First-principles data

Crystal, System, Method, Mean bond length ⟨r⟩ of the stretching bonds [Å]
α-cristobalite SiO₂(101) surface with 4.9 single silanol groups per nm², "band of the antisymmetric N-C stretch of CH3 bonded to N (mixed with the rock of CH3 bonded to N; one mode per cell) at the reacting site before the step O-Hf(C5H5)(NMe2)(OH)* + H2O → O-Hf(C5H5)(OH)2* + HNMe2 (earlier: HfCp(NMe2)3 binds at O-H and loses NMe2 as HNMe2, then H2O replaces the grafted group's NMe2 with OH, releasing HNMe2), A_cell = 1.6 nm²", GGA-PBEsol, 1.453